DFT (r2SCAN) run on NbVO₄ in I4₁md, no. 109 finished: lowest optical vibration at Γ = 69 cm⁻¹
DFT (r2SCAN) run on Sc₇O₂N₅ in Immm, no. 71 finished: lowest optical vibration at Γ = 141 cm⁻¹, highest vibration at Γ, without the longitudinal shift = 573 cm⁻¹
r²SCAN+U run on Na6Cu3Ti2GeO12 in P-1 finished: lowest optical vibration at Γ = 76 cm⁻¹
r²SCAN+U run on GdTiMoO6 in Pna21 finished: lowest optical vibration at Γ = 62 cm⁻¹